{"compound": "YAsTe", "space_group": "P4/nmm, No. 129", "method": "PET-OMat-S (machine-learned potential)", "average volume per atom [Å³/atom]": 25.2}